Computed values

crystal & space group & case & functional & result & lab value \\
\hline
O₅Pb₂W & C2/m & - & DFT-r2SCAN & mass per unit volume 7.98 g/cm3; decomposition energy (negative if stable) 5 meV atom⁻¹; cohesive energy Ec 5.35 eV per atom & - \\
LaS (lanthanum monosulphide) & P6₃/mmc & - & DFT-r2SCAN & mass per unit volume 5.41 g/cm3; decomposition energy (negative if stable) 193 meV atom⁻¹; cohesive energy Ec 5.69 eV per atom; density of states at the Fermi level 0.56 per eV per atom & LaS (Fm-3m): density 5.61 g/cm³ (x-ray), cohesive energy 281.16 kcal/mol \\
As₃V₂Zr₃ & P4/nmm & - & r2SCAN+rVV10 & mass per unit volume 7.21 g/cm3; decomposition energy (negative if stable) 25 meV atom⁻¹; cohesive energy Ec 5.68 eV per atom; density of states at the Fermi level 0.44 per eV per atom & - \\
P₂SiSr & I4̄2d & - & DFT-r2SCAN & mass per unit volume 3.21 g/cm3; cohesive energy Ec 4.14 eV per atom & - \\
Cu₄MgRh & Cmmm & - & DFT-PBE & mass per unit volume 8.03 g/cm3; decomposition energy (negative if stable) 28 meV atom⁻¹; cohesive energy Ec 3.67 eV per atom; density of states at the Fermi level 0.39 per eV per atom & - \\
Br₆Na₂Zr & R3̄ & - & rev-vdW-DF2 & mass per unit volume 3.76 g/cm3; decomposition energy (negative if stable) -11 meV atom⁻¹ & - \\
AlB₃BeO₇ & P4̄3m & - & DFT-r2SCAN & mass per unit volume 3.10 g/cm3; cohesive energy Ec 6.66 eV per atom & - \\
BiBr₂O₂Y & P2₁/m & - & DFT-r2SCAN & mass per unit volume 6.29 g/cm3 & - \\
Li₂ZnCl₄ (lithium zinc chloride) & Cmmm & - & DFT-r2SCAN & mass per unit volume 2.74 g/cm3; decomposition energy (negative if stable) 16 meV atom⁻¹; cohesive energy Ec 3.17 eV per atom & - \\
Au₂Cl₆Zr & I4/m & - & r2SCAN+rVV10 & mass per unit volume 4.64 g/cm3; cohesive energy Ec 3.60 eV per atom & - \\
GeNiSb & R3̄m & - & DFT-r2SCAN & mass per unit volume 7.07 g/cm3; cohesive energy Ec 3.79 eV per atom; density of states at the Fermi level 0.302 per eV per atom & - \\
La2NSe & R-3m & - & DFT-r2SCAN & mass per unit volume 6.67 g/cm3; decomposition energy (negative if stable) 7 meV atom⁻¹; cohesive energy Ec 5.68 eV per atom; density of states at the Fermi level 0.45 per eV per atom & - \\
Ca₂Cu & I4/mmm & - & DFT-r2SCAN & mass per unit volume 2.80 g/cm3; decomposition energy (negative if stable) 74 meV atom⁻¹; cohesive energy Ec 2.70 eV per atom; density of states at the Fermi level 0.86 per eV per atom & - \\
Ir₃Pa₂Sr & Cmcm & - & DFT-r2SCAN & mass per unit volume 13.55 g/cm3; cohesive energy Ec 6.76 eV per atom; density of states at the Fermi level 0.729 per eV per atom & - \\
BiOI (bismuth(III) oxyiodide) & R3̄m & spin-restricted & r2SCAN+rVV10 & mass per unit volume 7.67 g/cm3; cohesive energy Ec 3.25 eV per atom & BiOI (tetragonal, P4/nmm): density 8.01 g/cm³ \\
CeTa₃ & Pm3̄m & - & DFT-PBE & mass per unit volume 13.60 g/cm3; decomposition energy (negative if stable) 569 meV atom⁻¹; cohesive energy Ec 6.63 eV per atom; density of states at the Fermi level 1.69 per eV per atom & - \\
NbSn₂ & Fddd & - & r2SCAN+rVV10 & mass per unit volume 8.21 g/cm3; decomposition energy (negative if stable) -24 meV atom⁻¹; cohesive energy Ec 4.73 eV per atom; density of states at the Fermi level 0.53 per eV per atom & density 8.08 g/cm³ \\
Cs₂Pt₂Sn & Immm & - & DFT-PBE & mass per unit volume 7.58 g/cm3; decomposition energy (negative if stable) 53 meV atom⁻¹; cohesive energy Ec 3.34 eV per atom; density of states at the Fermi level 0.57 per eV per atom & - \\
Au3InBi & P21/c & - & r2SCAN+rVV10 & mass per unit volume 13.68 g/cm3; cohesive energy Ec 3.40 eV per atom; density of states at the Fermi level 0.365 per eV per atom & - \\
LiSrBr3 & Pnma & - & r2SCAN+rVV10 & mass per unit volume 4.18 g/cm3; decomposition energy (negative if stable) -7 meV atom⁻¹; cohesive energy Ec 3.76 eV per atom & - \\
BCaO₄Sc & Pnma & - & DFT-r2SCAN & mass per unit volume 3.29 g/cm3; decomposition energy (negative if stable) -12 meV atom⁻¹; cohesive energy Ec 6.74 eV per atom & - \\
Cu₂Ge₅Se₈Te₄ & I4̄ & - & DFT-r2SCAN & mass per unit volume 5.16 g/cm3; cohesive energy Ec 3.17 eV per atom; density of states at the Fermi level 0.342 per eV per atom & - \\
AcBaNa₃O₄ & Cm & - & DFT-r2SCAN & mass per unit volume 5.04 g/cm3; decomposition energy (negative if stable) 28 meV atom⁻¹; cohesive energy Ec 4.52 eV per atom & - \\
BiCuLaSb & P4/nmm & - & DFT-r2SCAN & mass per unit volume 8.52 g/cm3; decomposition energy (negative if stable) 84 meV atom⁻¹; cohesive energy Ec 3.84 eV per atom; density of states at the Fermi level 0.37 per eV per atom & - \\
AsBaOs₂P & P4/mmm & - & DFT-r2SCAN & mass per unit volume 9.90 g/cm3; decomposition energy (negative if stable) 72 meV atom⁻¹; cohesive energy Ec 5.55 eV per atom; density of states at the Fermi level 0.40 per eV per atom & - \\
CoNiSc & P3m1 & - & DFT-r2SCAN & mass per unit volume 6.63 g/cm3; decomposition energy (negative if stable) 24 meV atom⁻¹; cohesive energy Ec 4.83 eV per atom; density of states at the Fermi level 0.67 per eV per atom & - \\
Ag2CdSnS4 & Pmn21 & - & DFT-r2SCAN & mass per unit volume 4.85 g/cm3; decomposition energy (negative if stable) -9 meV atom⁻¹; cohesive energy Ec 3.19 eV per atom & Ag2CdSnS4 (orthorhombic, Cmc21): density 4.9521 g/cm³ (X-ray density) \\
Al₂AuRh & Fm3̄m & - & DFT-r2SCAN & mass per unit volume 10.11 g/cm3; cohesive energy Ec 4.65 eV per atom; density of states at the Fermi level 0.361 per eV per atom & - \\
Cd₂Te₈Zr₃ & R3̄m & spin-restricted & r2SCAN+rVV10 & mass per unit volume 5.92 g/cm3; cohesive energy Ec 3.88 eV per atom; density of states at the Fermi level 0.063 per eV per atom & - \\
La5Sn3 & I4/mcm & - & DFT-PBE & mass per unit volume 6.67 g/cm3; cohesive energy Ec 4.54 eV per atom; density of states at the Fermi level 1.37 per eV per atom & - \\
AlFe₂Si₃ & P4/nmm & - & DFT-r2SCAN & mass per unit volume 4.82 g/cm3; decomposition energy (negative if stable) 48 meV atom⁻¹; cohesive energy Ec 4.72 eV per atom; density of states at the Fermi level 0.27 per eV per atom & - \\
orthorhombic inverse perovskite Ca₃OSi & Pnma & - & r2SCAN+rVV10 & mass per unit volume 2.65 g/cm3; decomposition energy (negative if stable) -30 meV atom⁻¹; cohesive energy Ec 4.54 eV per atom & - \\